Computed values

When monoclinic SSc₄Zr in C2/c, no. 15 (pressurized to 0.5 GPa) is calculated with BEEF-vdW, the mean atomic volume is 22.7 Å³ per atom.

We ran TM on Nb2MoAl12 in Cm (+1% uniaxial strain along [010]) and found that its electronic density of states near the Fermi level (within about 0.4 eV) is 0.450 states/eV per atom.

When tetragonal GeO₂Pb₆Si in P4/mmm, no. 123 is calculated with SevenNet-l3i5 (machine-learned potential), the mean atomic volume is 26.4 Å³ per atom.

When trigonal ordered PbI₁.₅Br₀.₅ in P3̄m1, no. 164 is calculated with r2SCAN-L, the conduction-band effective mass is 0.60 mₑ.

We ran PBEsol on monoclinic Cr₁₀W in C2/m, no. 12 and found that its lowest zone-center optical phonon frequency (negative if imaginary) is 106.3 cm-1.

When trigonal BiI₆KMg in P312, no. 149 (under biaxial strain of +1.5% in the (0001) plane, other dimensions fixed) is calculated with HSE06 (remark: doubtful), the conduction-band effective mass is 1.17 mₑ.

When hexagonal Br₃HSi in P6₃, no. 173 (pressurized to 8 GPa) is calculated with rVV10 (remark: without LO-TO splitting), the maximum zone-center phonon frequency (no LO-TO splitting) is 2324 cm-1.

When Ba3GeAlSn2 in Imm2 (-3% uniaxial strain along [100]) is calculated with PBEsol, the mean atomic volume is 33.0 Å³ per atom.